## CdSb2 (space group Pna21), (100) slab, 17.0 Å thick
PET-OMAD-S (machine-learned potential) results
surface energy: 0.24 J/m²

## α-titanium trichloride, two-dimensional crystal, 2 monolayers
PBE+D3(BJ) results
density of states within about 0.2 eV of the Fermi level: 0.675 states/eV per atom
spin polarisation near the Fermi level: 99.99 %
largest spin moment on one atom: 0.759 μB

## zinc silicon nitride (space group P3m1), (11-20) slab, 9.1 Å thick
HSE06@PBE results
electron affinity: 3.61 eV

## SnSi3O8 (space group C2/m)
r2SCAN results
mean electron effective mass: 0.39 electron masses

## Ru9Hg3BC2 (space group P-3m1)
PBEsol results
density of states within about 0.4 eV of the Fermi level: 1.165 states/eV per atom
spin polarisation near the Fermi level: -9.12 %
largest spin moment on one atom: 0.229 μB

## Sn2AsBr (space group Pmn21), two-dimensional crystal, 1L
rev-vdW-DF2 results
electron affinity: 4.75 eV

## WTi3C4 (space group R-3m), neutral C vacancy (next to 6 Ti), 32-atom cell
PBEsol results
density of states within about 0.4 eV of the Fermi level: 0.322 states/eV per atom

## CoPtSi2, (010) film, about 12 Å thick (on the ordered crystal's own axes)
r2SCAN results
density of states within about 0.2 eV of the Fermi level: 0.285 states/eV per atom

## ordered In0.625Ga0.25Al0.125Sb (space group Amm2), silicon-on-gallium substitution (Si(Ga)), 1 in every 4 substituted
PBE results
calculated gap between filled and empty levels: 0.000 eV

## BiSbSeTe2 (space group R3m), two-dimensional crystal, 1L
PBE+D3 results
remark: doubtful
electron affinity: 3.46 eV

## TiVC2 (space group P4/mmm), (110) slab, 6.3 Å thick
SevenNet-l3i5 (machine-learned potential) results
surface energy: 1.76 J/m²

## β-molybdenum diboride
PBEsol results
density of states within about 0.4 eV of the Fermi level: 0.291 states/eV per atom

## Heusler Ni2MnSn, (110) slab, 4.2 Å thick
PBEsol results
mean distance to the nearest neighbour: 2.479 Å
distance between the film's outermost nuclei: 2.628 Å
shortest distance between two atoms: 2.437 Å

## ordered Li2CdSi0.5Ge0.5O4 (space group Pm), neutral vacant cadmium site (Va(Cd)) (site 1 of 2), supercell size: 32 atoms
PBEsol results
mean outward shift of the defect site's first shell of neighbours: 0.193 Å
largest shift of a host atom: 0.435 Å

## niobium phosphide (space group P63/mmc), oxygen-on-phosphorus substitution (O(P)), 12.5% O substitution
PBE results
density of states within about 0.4 eV of the Fermi level: 0.426 states/eV per atom

## BiSb3Se2Te4 (space group Cm), sheet, 1 layer
PBE+D3(BJ) results
mean distance to the nearest neighbour: 2.975 Å
height between the outermost atoms: 7.149 Å
lattice constant a: 4.180 Å
lattice constant b: 7.252 Å